First-principles data

We ran r2SCAN+rVV10 on HgLiLuTe3 (R3m, #160) and found that its E_form is -0.96 eV/atom.